Computed values

According to PBE, InGa3As4 (P-43m) has a lattice constant a of 5.864 Å, a density of 5.135 g/cm³, a mean distance to the nearest neighbour of 2.525 Å and a mean distance from Ga to its 4 nearest neighbours of 2.510 Å.
At the PBEsol level, Nb substituting for Ti (site 1 of 2) in Ti3CN2 (C2/m) (1 in 15) shows a lattice constant a of 5.194 Å, a lattice constant b of 9.026 Å, a lattice constant c of 3.003 Å, a mean distance from the doped site to its 6 nearest neighbours of 2.157 Å and a change in volume per atom of 0.966 %.
At the r2SCAN level, a P dopant on a S site (PS) (site 3 of 8) in ordered Cd0.125Zn0.875S (P3m1) (4.17% P doping) shows a lattice constant a of 3.838 Å, a lattice constant c of 25.40 Å, a mean distance from the doped site to its 4 nearest neighbours of 2.313 Å and a change in volume per atom of 0.039 %.
According to PBEsol, ordered Cd0.75Hg0.25Te (Cm) has a lattice constant a of 17.05 Å, a lattice constant b of 4.601 Å, a lattice constant c of 7.953 Å, a density of 6.311 g/cm³, a mean distance to the nearest neighbour of 2.816 Å and a β of the conventional cell of 117.8 °.